Simulation summary

Within r²SCAN+SOC, a substitutional Rh impurity at the Ir site (Rh_Ir) in IrPt (No. 129) (sublattice concentration 1/16) (remark: doubtful: the average over energy may be far from the value at the Fermi level itself, and can even change the other way) is found to have an average DOS within approximately ±0.4 eV of the Fermi level of 1.096 states/eV per atom. A (110)-oriented slab of ZrAu2 (film thickness ~10 Å) was studied in WC, where its E_vac − EF equals 4.46 eV. BaMg2Sb2 (No. 139) was studied in r²SCANh, where its calculated width of the largest electronic gap close to EF equals 1.010 eV and its calculated HOMO-LUMO energy gap ΔEHL equals 1.010 eV. Within r2SCAN, Pt2I3Br2Cl (P1) is found to have a calculated energy gap of 0.43 eV.